Calculated properties

r2SCAN-D4//ωB97X-D3(BJ) run on gaseous RhCl(NH2), name: amidochlororhodium (remark: a ground state's spin is unsure) finished: electronic energy of the quartet relative to the doublet = -0.05 eV
PBE0-D3(BJ)//ωB97X-D3(BJ) run on gaseous PtCl4⁺, doublet, rearranged, cation of: platinum tetrachloride (remark: a ground state's spin is unsure) finished: electronic energy of the quartet relative to the doublet = -0.01 eV